Computed values

calcium gadolinium oxide (CaGd<sub>2</sub>O<sub>4</sub>) (Fd-3m), neutral missing oxygen atom (VO), 28-atom simulation cell by hybrid DFT (HSE06) -> calculated largest gap near E<sub>F</sub> 3.295 eV, calculated HOMO-LUMO gap 1.250 eV, total magnetization of the cell 56 Bohr magnetons, maximum site-projected spin moment 6.931 Bohr magnetons